Simulation summary

## gaseous WCp(CO), name: carbonyl(cyclopentadienyl)tungsten
ωB97M-V//ωB97X-D3(BJ) results
remark: a ground state's spin is unsure; spin-contaminated; the ion may have a lower form
W 5d component of the MO hosting the attached electron after geometry relaxation of the anion: 75 %
W 6s component of the MO hosting the attached electron after geometry relaxation of the anion: 16 %
C 2p component of the MO hosting the attached electron after geometry relaxation of the anion: 7 %
rms radius of the added electron's orbital at the anion equilibrium geometry: 1.6 Å

## gaseous WHF2, name: difluorohydridotungsten
ωB97M-V//ωB97X-D3(BJ) results
remark: a ground state's spin is unsure
W 5d component of the MO hosting the attached electron after geometry relaxation of the anion: 55 %
W 6s component of the MO hosting the attached electron after geometry relaxation of the anion: 40 %
rms radius of the added electron's orbital at the anion equilibrium geometry: 1.8 Å